At the ωB97M-V//ωB97X-D3(BJ) level, the gas-phase dissociation IrOF3⁻ → IrOF2 + F⁻ (remark: not checked against measurements; a ground state's spin is unsure) shows a 0 K dissociation energy of 3.70 eV.
According to ωB97M-V//ωB97X-D3(BJ), the gas-phase dissociation Ru(allyl)Br(CO)⁻ → Ru(allyl)(CO) + Br⁻ (remark: not checked against measurements) has a 0 K dissociation energy of 1.89 eV.
At the ωB97M-V//ωB97X-D3(BJ) level, H loss from IrO2H2⁺ to give IrO2H⁺ in the gas phase (remark: not checked against measurements; unsure, as CCSD(T) disagrees) shows a 0 K dissociation energy of 3.39 eV.
At the ωB97M-V//ωB97X-D3(BJ) level, gas-phase cleavage of GaCl2(PH3)⁺ into GaCl2 and PH3 with charge retention on PH3 (remark: not checked against measurements) shows a 0 K dissociation energy of 3.53 eV.
According to ωB97M-V//ωB97X-D3(BJ), the gas-phase dissociation SiMe3(nPr)⁺ → SiMe2(nPr) + CH3⁺ (remark: not checked against measurements) has a 0 K dissociation energy of 5.00 eV.
At the ωB97M-V//ωB97X-D3(BJ) level, gas-phase cleavage of AsH2(OH)⁺ into AsH2 and OH with charge retention on OH (remark: not checked against measurements) shows a 0 K dissociation energy of 6.79 eV.
At the ωB97M-V//ωB97X-D3(BJ) level, the gas-phase dissociation Ru(MeCp)H⁺ → Ru(MeCp)⁺ + H (remark: not checked against measurements) shows a 0 K dissociation energy of 1.82 eV.
According to ωB97M-V//ωB97X-D3(BJ), the gas-phase dissociation ReO2F2⁺ → ReOF2⁺ + O (remark: not checked against measurements; a ground state's spin is unsure) has a 0 K dissociation energy of 5.69 eV.
At the ωB97M-V//ωB97X-D3(BJ) level, O⁺ elimination from MoO2I⁺ in vacuum to yield MoOI (remark: not checked against measurements) shows a 0 K dissociation energy of 10.70 eV.
According to ωB97M-V//ωB97X-D3(BJ), the gas-phase dissociation ScCl3(SMe2)⁻ → ScCl3⁻ + Me2S (remark: not checked against measurements) has a 0 K dissociation energy of 0.31 eV.
At the ωB97M-V//ωB97X-D3(BJ) level, the gas-phase dissociation SiH3(OAc)⁻ → SiH2(OAc)⁻ + H (remark: not checked against measurements; the ion is at best metastable) shows a 0 K dissociation energy of 1.64 eV.
According to ωB97M-V//ωB97X-D3(BJ), H loss from SnH2I2⁺ to give SnHI2⁺ in the gas phase (remark: not checked against measurements) has a 0 K dissociation energy of 1.42 eV.
At the ωB97M-V//ωB97X-D3(BJ) level, the gas-phase dissociation SiH3(Me-amd)⁻ → SiH3⁻ + Me-amd (Me-amd: N,N'-dimethylacetamidinato) (remark: not checked against measurements; the ion is at best metastable; a dipole-bound anion wouldn't show in this basis) shows a 0 K dissociation energy of 1.75 eV.
According to ωB97M-V//ωB97X-D3(BJ), the gas-phase dissociation Ir(MeCp)(CO)⁺ → Ir(MeCp) + CO⁺ (remark: not checked against measurements) has a 0 K dissociation energy of 10.34 eV.
At the ωB97M-V//ωB97X-D3(BJ) level, the gas-phase dissociation Si(OMe)3(OAc)⁻ → Si(OMe)2(OAc) + OCH3⁻ (remark: not checked against measurements; the ion is at best metastable) shows a 0 K dissociation energy of 3.08 eV.
According to ωB97M-V//ωB97X-D3(BJ), the gas-phase dissociation TiCl2(NMe2)2⁺ → TiCl(NMe2)2⁺ + Cl (remark: not checked against measurements) has a 0 K dissociation energy of 3.13 eV.